DFT results

- pristine Pt(111), reacted SiH2Cl2 (split into Cl2Si (on Pt) and 2 × H (on Pt)), surface concentration Γ = 0.94 nm⁻²: r2SCAN on r2SCAN+rVV10 geometries (remark: other products may be lower) Φ_(surface+adsorbate) 5.66 eV